DFT results

AlN(10-10) with one NH2 adsorbed at each top-layer Al site and one H at each top-layer N site, Si atom (in C4H13N2Si; bonded to H and 2 N, and to N of the surface) of the adsorbed product of the step N-H* + SiH(NMe2)3 → N-SiH(NMe2)2* + HNMe2, 1.08 nm⁻² coverage | r2SCAN+rVV10 (remark: the product may have lower forms) | interatomic distance between bonded Si and H atoms 1.49 Å | minimum Si–N bond length 1.72 Å | length of the longest silicon–nitrogen bond 1.73 Å | adsorbate–surface Si–N bond length 1.71 Å | vertical distance above the highest heavy atom of the adsorbate-free surface 1.6 Å
clean Cu2O(111) surface, Si atom (in H8NSi3; bonded to 2 H and N, and to O of the surface) of reacted trisilylamine (split into H8NSi3 (on Cu and O) and H (on Cu)), 0.81 nm⁻² coverage | r2SCAN+rVV10 (remark: another termination may be more stable; the surface is metastable, as it has a lower form; other products may be lower) | interatomic distance between bonded Si and H atoms 1.48 Å | interatomic distance between bonded Si and N atoms 1.76 Å | adsorbate–surface Si–O bond length 1.63 Å | vertical distance above the highest heavy atom of the adsorbate-free surface 2.0 Å
hydroxylated α-cristobalite SiO2(101) (single silanols, 4.9 OH/nm²), Si atom (in C2H9N2Si; bonded to H and 2 N, and to O of the surface) of the adsorbed product of the step O-SiH(NMe2)2* + NH3 → O-SiH(NH2)(NMe2)* + HNMe2 (earlier: SiH(NMe2)3 binds at O-H and loses NMe2 as HNMe2), 0.61 nm⁻² coverage | r2SCAN+rVV10 (remark: the product may have lower forms) | interatomic distance between bonded Si and H atoms 1.48 Å | interatomic distance between bonded Si and N atoms 1.73 Å | adsorbate–surface Si–O bond length 1.61 Å | vertical distance above the highest heavy atom of the adsorbate-free surface 1.5 Å
clean MgO(100) surface, Si atom (bonded to 2 H and 2 N, and to O of the surface) of intact adsorbed SiH2(NHtBu)2, 0.71 nm⁻² coverage | r2SCAN+rVV10 | interatomic distance between bonded Si and H atoms 1.57 Å | interatomic distance between bonded Si and N atoms 1.79 Å | adsorbate–surface Si–O bond length 1.72 Å | vertical distance above the highest heavy atom of the adsorbate-free surface 1.9 Å